DFT results

We ran DFT (r2SCAN) on a (10-14)-oriented rhombohedral BRu3 surface (R-3c) and found that its surface energy σ is 2.13 J/m². When a (001)-oriented tetragonal Ba3Fe2Ge2N6Ti2Zr surface (P4/nmm) is calculated with DFT-PBEsol, the surface energy σ is 0.43 J/m². When the (01-13) surface of La6Gd2O11 (P-3m1) is calculated with DFT (r2SCAN), the surface energy σ is 0.82 J/m². When a (105)-oriented tetragonal BaCu2Te2 surface (I4/mmm) is calculated with r2SCAN+rVV10, the surface energy σ is 0.48 J/m². We ran r2SCAN+rVV10 on the (010) surface of alpha-MoO3 (Pnma) and found that its surface energy σ is 0.21 J/m². We ran DFT (r2SCAN) on the (120) surface of As4Te4 (P21/c) and found that its surface energy σ is 0.08 J/m². When a (100)-oriented cubic BaCr2S5 surface (Fd-3m) is calculated with DFT (r2SCAN), the surface energy σ is 0.35 J/m². We ran DFT (r2SCAN) on a (10-13)-oriented hexagonal AsBe2GeLa2 surface (P63mc) and found that its surface energy σ is 1.17 J/m². We ran r2SCAN+D4 on a (101)-oriented orthorhombic BiCdLi surface (Pnma) (remark: perhaps lowered by a distortion) and found that its surface energy σ is 0.39 J/m². When a (11-20)-oriented rhombohedral AlLi4Pm2Tl surface (R-3m) is calculated with DFT (r2SCAN), the surface energy σ is 0.93 J/m². When a (10-14)-oriented rhombohedral La3Sb13Te3Th9 surface (R3) is calculated with r2SCAN+rVV10, the surface energy σ is 1.04 J/m². When a (221)-oriented cubic TcZr surface (Pm-3m) is calculated with DFT (r2SCAN), the surface energy σ is 2.55 J/m². When a (001)-oriented monoclinic ordered Ge0.5Si0.5O2 surface (P2/c) is calculated with DFT (r2SCAN), the surface energy σ is 1.62 J/m². When a (11-26)-oriented hexagonal GaSbSn surface (P63mc) is calculated with r2SCAN+rVV10, the surface energy σ is 0.73 J/m². We ran DFT (r2SCAN) on a (0001)-oriented trigonal BaIr2Ni3O12 surface (P-3) and found that its surface energy σ is 0.86 J/m². When a (110)-oriented monoclinic Al5Be4In4LiN20Si6 surface (Pc) is calculated with DFT (r2SCAN) (remark: may be polar), the surface energy σ is 2.16 J/m². We ran DFT (r2SCAN) on a (221)-oriented tetragonal Fe9Ni2Pt5 surface (P4/mmm) and found that its surface energy σ is 2.03 J/m². When a (110)-oriented monoclinic Cr2O7W surface (Cm) is calculated with DFT (r2SCAN), the surface energy σ is 0.09 J/m². We ran DFT (r2SCAN) on a (110)-oriented cubic Cs4SiTe4 surface (P-43n) and found that its surface energy σ is 0.31 J/m². When a (111)-oriented tetragonal BCoNi surface (P4/mbm) is calculated with DFT (r2SCAN), the surface energy σ is 2.71 J/m². We ran DFT (r2SCAN) on a (20-1)-oriented monoclinic Bi3Ir3O14RhZr surface (C2) and found that its surface energy σ is 1.24 J/m². We ran DFT (r2SCAN) on the (100) surface of FeRhAl2 (I4/mmm) and found that its surface energy σ is 2.04 J/m². We ran DFT (r2SCAN) on the (11-20) surface of MgNb2O6 (P3) and found that its surface energy σ is 0.97 J/m². When a (111)-oriented Cu2Sb-type manganese aluminum germanide surface is calculated with DFT (r2SCAN), the surface energy σ is 1.20 J/m².